Q: What does PET-MAD-S 1.6 (machine-learned potential) give for CaGaAlS4 (calcium gallium aluminum sulfide) (Cmcm, orthorhombic)?
A: The lowest optical phonon at the zone centre (negative if imaginary) is 54.37 cm⁻¹, the mean lattice thermal conductivity at 300 K is 7.461 W/(m K) and the mean lattice thermal conductivity at 300 K with a single isotope of each element is 7.522 W/(m K).

Task: estimate the HSE06+D3(BJ) result for Hf2ZrS4Te2 (P3m1, trigonal) (P = 2 GPa).
Answer: volume 22.5 Å³/atom